DFT results

CdZn3Se3Te (space group R3m), lattice parameters set to MgZn3Se3Te values | optB88-vdW | theoretical bandgap: 0.48 eV
InPSSe3 (space group P1) | r2SCAN+D4 | theoretical bandgap: 2.07 eV